Calculated properties

hybrid DFT (HSE06) run on Al2Si2O7 [#15], (001) face, Al termination above 2 O, from the bulk band edges finished: EA = 0.62 eV
hybrid DFT (HSE06) run on Gd0.875Bi0.125VO4 [#141], statistically disordered mixed crystal finished: computed E_gap = 4.22 eV
r²SCAN+rVV10 with HSE06 band edges run on CuAlBr4 [P-42c], interstitial Cu finished: (+/−) thermodynamic transition level above the valence band edge = 2.64 eV, (+/−) thermodynamic transition level below the conduction band edge = 1.34 eV
hybrid DFT (HSE06) run on CsTiF4 [#129], (100) face, CsF termination above F, from the bulk band edges finished: IP = 3.59 eV
r²SCAN with HSE06 band edges run on Lu2SiO5 [P21/c], interstitial H, in the growth that favours it most finished: formation energy in the +1 charge state with the Fermi level at the valence band maximum = -1.89 eV, formation energy in the -1 charge state with the Fermi level at the valence band maximum = 6.25 eV
r²SCAN with HSE06 band edges run on AgZn3InS5 [#1], In-on-Zn antisite, 1a position (0.0, 0.19, 0.59), optimal growth conditions for forming this defect finished: formation energy with the Fermi level at midgap = -0.01 eV
DFT (r2SCAN) run on LiLa4CuO8 [Cmmm], (131) surface, ending in half a plane of O over 2 La finished: E_surf = 1.01 J m-2
hybrid DFT (HSE06) run on monoclinic HfO2 [#14], substitutional C on the O site next to substitutional La on the Hf site finished: (3+/2+) thermodynamic transition level above the valence band edge = 3.04 eV, (3+/2+) thermodynamic transition level below the conduction band edge = 2.65 eV, (2+/0) thermodynamic transition level above the valence band edge = 3.06 eV, (2+/0) thermodynamic transition level below the conduction band edge = 2.63 eV, (0/−) thermodynamic transition level above the valence band edge = 3.22 eV, (0/−) thermodynamic transition level below the conduction band edge = 2.46 eV
r²SCAN with HSE06 band edges run on Bi3ScO6 [#148], substitutional N on the O site, 18f (0.02, 0.17, 0.88), growth conditions giving the lowest defect formation energy (remark: further charges may be stable) finished: formation energy with the Fermi level at midgap = 2.70 eV
hybrid DFT (HSE06) run on Ba2InRuO6 [#225], (100) face, InRuO4 termination above O, from the bulk band edges finished: IP = 6.41 eV
hybrid DFT (HSE06) run on AlN [#225], N-on-Al antisite finished: (2−/3−) thermodynamic transition level above the valence band edge = 2.89 eV, (2−/3−) thermodynamic transition level below the conduction band edge = 3.17 eV, (3−/4−) thermodynamic transition level above the valence band edge = 4.08 eV, (3−/4−) thermodynamic transition level below the conduction band edge = 1.98 eV
r²SCAN with HSE06 band edges run on chalcopyrite BeGeAs2, As self-interstitial finished: full width at half maximum of the emission band at room temperature for hole capture at charge -1 = 0.24 eV
DFT (r2SCAN) run on ScCu2Si2 [I4/mmm], (001) surface, ending in half a plane of Sc over Si finished: WF = 3.79 eV
r²SCAN with HSE06 band edges run on Rb2Li2SiO4 [#2], Si-on-Li antisite, most favourable growth environment for this defect, position 2i, (x, y, z) = (0.43, 0.19, 0.44) (remark: further charges may be stable) finished: formation energy with the Fermi level at midgap = 2.04 eV
r²SCAN+rVV10 with HSE06 band edges run on Cd2ZnTe2Se [Cmc21], Al on Zn's site, in the growth that favours it most finished: formation energy with the Fermi level at midgap = -0.11 eV
DFT (r2SCAN) run on Nb3Te0.75Au0.25 [Pm-3n], random alloy finished: E_mix = -0.7 meV atom⁻¹, Ω (regular solution model) = -0.014 eV per shared site, net spin magnetization = 0.00 μB per atom, ρ = 9.68 g/cm³, relative excess volume V^E/V_Vegard = 0.1 %